First-principles data

| Crystal | Symmetry | System | Theory | Remark | Result |
|---|---|---|---|---|---|
| AgCu4S4 | P-3m1 | - | AM05 | - | density of states N(E) averaged over approximately E_F ± 0.2 eV 0.249 states/eV per atom |
| SnSSe | Pbcm | - | LDA | - | volume per atom 28.9 Å^3/atom |
| Mg2Zr2Mn | I4/mmm | under uniaxial strain of -1% in the [110] direction | vdW-DF | - | density of states N(E) averaged over approximately E_F ± 0.2 eV 0.778 states/eV per atom |
| Hg2Zn5S5Se2 | R3m | -0.8% biaxial strain in the (0001) plane | HSE06 | - | volume per atom 22.3 Å^3/atom |
| TaCoIr | P6_3/mmc | - | r2SCAN+rVV10 | - | formation energy from the elements -0.43 eV atom⁻¹ |
| ZrNi2As2 | I4/mmm | - | LDA | - | volume per atom 14.5 Å^3/atom |
| MnPt2Al | Cmmm | +2% equibiaxial strain in (010) | rVV10 | not the ground state | avg. in-plane stress (+ = tension) 2.825 GPa |
| RbSc5Te4Se4 | Cm | +3.6% biaxial strain in the (001) plane | r2SCAN | - | volume per atom 30.5 Å^3/atom |
| Cr4SiN3 | P6_3/mmc | at the lattice parameters of Cr4AlN3 | r2SCAN | - | ⟨d_NN⟩ 2.126 Å; mean bond length between the Si site and its 12 nearest neighbours 2.772 Å |
| Ga3AlSe3S | P3m1 | - | rev-vdW-DF2 | - | threshold energy for strong absorption (10 per micrometer) 2.716 eV; spectral reflectance at 589 nm 28.46 %; optical constant n at 589 nm 3.284; extinction coefficient k at 589 nm 0.097; optical constant n at 193 nm 1.915; extinction coefficient k at 193 nm 2.337 |
| MgIr2Pb2 | Pmmn | - | PBEsol | - | softest optical mode frequency at q = 0 (negative if unstable) 48.73 cm^-1 |
| NaInGa4Se8 | P-42m | - | PET-OMAD-S (machine-learned potential) | - | formation energy from the elements -0.61 eV atom⁻¹ |
| CrMoO6 | P4/mmm | at p = 7.5 GPa | r2SCAN+rVV10 | - | density of states N(E) averaged over approximately E_F ± 0.2 eV 0.431 states/eV per atom |
| Nb4Ru2Mo3 | P-3m1 | - | revTPSS | - | calculated VBM–CBM gap 0.00 eV |
| In3Al3P2As4 | P3m1 | - | SevenNet-l3i5 (machine-learned potential) | - | volume per atom 25.5 Å^3/atom |
| Sc2Re2BC2 | P1 | - | HSE03 | - | density of states N(E) averaged over approximately E_F ± 0.4 eV 0.318 states/eV per atom |